{"compound": "rhombohedral ordered In0.5GaAl0.5S3", "space_group": "R3, No. 146", "method": "PBEsol", "reciprocal of the direction-averaged inverse hole effective mass [m0]": 0.615, "formation energy referenced to the R3 phases of Ga3AlS6 and In3AlS6 [meV per atom]": 7.885}
{"compound": "tetragonal AlFe3Co2Ni2 intermetallic", "space_group": "I4mm, No. 107", "method": "revPBE", "remark": "doubtful: it includes the strain energy of another functional's geometry", "heat of formation [eV/atom]": -0.16}
{"compound": "orthorhombic RePtS2Te2(110) slab", "space_group": "Imm2, No. 44", "system": "thickness t = 10.2 Å", "method": "PBEsol", "work function φ [eV]": 5.03}
{"compound": "corundum-type indium(III) sulfide(10-11) slab", "system": "thickness t = 11.0 Å", "method": "PBE", "E_vac − E_VBM [eV]": 6.39}